DFT results

formula, symmetry, theory, result
Al3Ag5, "P1, No. 1", DFT (r2SCAN), number of electrons in occupied 4d states per Ag atom 9.8; mean energy of the filled silver 4d states measured from the Fermi level -5.64 eV; number of electrons in occupied 3p states per Al atom 2.6; mean energy of the filled aluminum 3p states measured from the Fermi level -3.97 eV
AuIr3Y4, "P4/mmm, No. 123", DFT (r2SCAN), ħω_p 5.18 eV; rms band velocity at the Fermi level 6.72 ×10⁵ m/s; interconnect figure of merit ρλ 13.6 ×10⁻¹⁶ Ω m²; smallest principal plasma frequency 5.10 eV; Drude plasma energy (maximum over directions) 5.22 eV; figure of merit ρλ along the optimal transport axis 13.2 ×10⁻¹⁶ Ω m²
Ga2ZnPdIr2Zr3, "Amm2, No. 38", DFT (r2SCAN), number of electrons in occupied 4d states per Zr atom 3.0; mean energy of the filled zirconium 4d states measured from the Fermi level -2.64 eV; number of electrons in occupied 5d states per Ir atom 8.0; mean energy of the filled iridium 5d states measured from the Fermi level -3.17 eV; number of electrons in occupied 4d states per Pd atom 9.3; mean energy of the filled palladium 4d states measured from the Fermi level -3.71 eV
C6H13Cl3CoN2, "P21, No. 4", r²SCAN+rVV10 shifted to the HSE06 gap, long-wavelength index of refraction 1.62; high-frequency dielectric constant 2.63; refractive index at 589 nm 1.64; Δn(λ → ∞) 0.011; optical anisotropy Δn (589 nm) 0.012; Abbe number 63